## Sc16O15 (R-3m)
r2SCAN+rVV10 results
bulk modulus: 186 GPa

## Li<sub>2</sub>Mg<sub>6</sub>Al (#69)
r2SCAN meta-GGA results
density: 1.68 g/cm³
energy above competing phases: 31 meV/atom
cohesive energy: 1.92 eV/atom
states at Fermi level: 0.31 per eV per atom

## Hg7Zn24SnSe32 (Cm)
HSEsol results
net magnetic moment: 0.00 μB/atom

## Ag2HgSnTe4 (I-42m), (001) surface
the study of adsorption in HSE06 (starting from r2SCAN+rVV10's structures) results
adsorption energy of CO by HSE06: -0.03 eV

## LuVO3 (Pnma)
r2SCANh results
volume: 10.9 Å³/atom

## Ho<sub>5</sub>Pt<sub>2</sub>Te<sub>2</sub> (#63)
r2SCAN meta-GGA results
formation energy: -1.32 eV/atom

## RaSe<sub>2</sub>S (#113)
r2SCAN+rVV10 results
volume: 29.2 Å³/atom

## YSc<sub>15</sub>Ta<sub>16</sub>O<sub>64</sub> (#5)
r2SCAN meta-GGA results
density: 6.91 g/cm³
energy above competing phases: 4 meV/atom
cohesive energy: 7.37 eV/atom

## VSiO<sub>3</sub> (#15)
r2SCAN meta-GGA results
shear modulus: 78 GPa
Young's modulus: 199 GPa

## weberite-type cadmium pyroantimonate
r2SCAN meta-GGA results
bulk modulus: 172 GPa

## MgCdO<sub>2</sub> (#122)
r2SCAN meta-GGA results
volume: 13.8 Å³/atom

## Sc<sub>2</sub>Ti<sub>2</sub>O<sub>7</sub> (#12)
derived from HSE06, and from the study of self-trapping (r2SCAN, with the carrier's self-interaction removed), with any spin-orbit correction results
computed band gap, with any spin-orbit shift, less the depth of the self-trapped electron's level: 4.12 eV

## SrEu<sub>2</sub>Zn (#123)
r2SCAN+rVV10 results
elongation of the equilibrium shape: 1
flatness of the equilibrium shape: 1.15
share of the equilibrium shape on its main form of face: 22 %
mean surface energy of the equilibrium shape: 0.624 J/m²
formation energy of a 5 nm particle: 0.057 eV per atom
sphericity of the equilibrium shape: 0.95

## LaCdO (#129), (1 0 3) face
r2SCAN meta-GGA results
surface energy: 0.72 J/m2

## KMg4(PO4)3 (Pnnm)
HSE06 hybrid DFT results
computed band gap: 7.00 eV

## C15 ScAl2 (Fd-3m), (100) surface
r2SCAN meta-GGA results
surface energy: 1.54 J/m2